α-cristobalite SiO₂(101) surface with 4.9 single silanol groups per nm², band of the antisymmetric Mo-C stretch of C bonded to Mo and O (mixed with the skeletal bend at C bonded to Mo and O; skeletal bend at Mo bonded to five C and O; 3 modes per cell) at the reacting site after the step Mo(CO)6 → Mo(CO)5* + CO, A_cell = 1.6 nm² | r2SCAN+rVV10 (remark: not checked against measurements; the product may have lower forms; less sure, as it couples to atoms that were held) | infrared intensity per cell for polarization perpendicular to the surface 2.2 km/mol
hydroxyl-terminated wurtzite ZnO(0001) with bridging OH at a surface density of 5.6 nm⁻², surface Zn atom (bonded to 5 O; 1.1 Å below the adsorbate-free surface's top heavy atom) beside intact adsorbed N2H4, at a coverage of 0.92/nm² | r2SCAN ΔSCF on r2SCAN+rVV10 geometries (remark: the slab has an unscreened polarization field; the slab's own field lowers the top's lines by roughly 0.2 eV against the substrate's; a bond of the surface opens) | Zn 2p3/2 binding energy shift relative to the substrate peak 0.14 eV | Zn 2p3/2 CLS in the initial-state approximation, relative to the substrate peak -0.23 eV
ordered In₀.₅Al₀.₅P (P4̄m2, tetragonal), Ta replacing Al, under the most favourable growth conditions for the dopant, Δμ_Ta = -1.85 eV and Δμ_Al = -1.29 eV relative to the elemental phases | r2SCAN with HSE06 band edges (remark: not checked against measurements) | defect formation energy at the valence band maximum (q = +2) 1.10 eV | defect formation energy at the valence band maximum (q = +1) 1.69 eV | defect formation energy at the valence band maximum (q = 0) 2.83 eV | defect formation energy at the valence band maximum (q = -1) 5.07 eV | midgap formation energy 2.83 eV
zinc-blende GaAs (F-43m), interstitial Fe, charge +1, spin 3/2, about C3v symmetry, nucleus: Ga with 4 As at 2.45 to 2.47 Å, 4.75 Å from the atom with the most spin, mean of 3 alike | HSE06 (remark: the isotropic part lacks core polarization) | gallium-69 contact hyperfine constant 9.30 MHz | dipolar hyperfine coupling T(⁶⁹Ga) (A∥ = A_iso + 2T) 0.73 MHz
(011̄2) surface of α-AlF₃ at its hexacoordinate site, reaction AlH* + 2 F* → Al vacancy + AlHF2(g) at a top Al atom (originally bonded to 6 F), A = 1.92 nm² per surface cell | rev-vdW-DF2//r2SCAN+rVV10 (remark: not checked against measurements) | etch product desorption energy 4.52 eV
hydroxylated α-Al₂O₃(11̄02) surface with 4.1 terminal and 4.1 bridging OH groups per nm², C atom (bonded to 2 O and C, and to O of the surface) of intact adsorbed acetic acid, at a coverage of 0.82/nm² | r2SCAN ΔSCF on r2SCAN+rVV10 geometries (remark: a bond of the surface opens) | C 1s binding energy (referenced to the vacuum level of the adsorbate-free surface, calibrated to one measured line) 294.60 eV
free-standing HfO₂ slab (parent phase: non-polar orthorhombic Pbcn, orientation: (011), cation layers: 8), indices for (a, b, c) = (4.9, 5.7, 5.2) Å, 2 H₂O(ads) per 38 Å² on each side | r2SCAN+rVV10 (remark: not checked against measurements; sensitive to the arrangement of H) | avg. bond length (cation layer no. 7 from the higher-vacuum-level surface) 2.079 angstrom | avg. bond length (cation layer no. 8 from the higher-vacuum-level surface) 2.042 angstrom
C-type yttrium oxide, Y vacancy, at the Y site with 6 O neighbors (average distance 2.28 Å), spin moment 0 μB in the -1 charge state and 1 μB in the -2 charge state, with the -1 charge state in a metastable structure | HSE06 (remark: one charge is never the lowest (negative U); a lower electronic state was found; one charge would lose its carrier to a band; such values missed their lab check) | lattice relaxation energy in charge state -1, starting from the relaxed structure of charge state -2 0.61 eV | HR factor, q = -1, starting at the q = -2 geometry 18 | ħΩ (charge -1, -1/-2 configuration coordinate) 22 meV | lattice relaxation energy in charge state -2, starting from the relaxed structure of charge state -1 0.87 eV | HR factor, q = -2, starting at the q = -1 geometry 22 | ħΩ (charge -2, -1/-2 configuration coordinate) 33 meV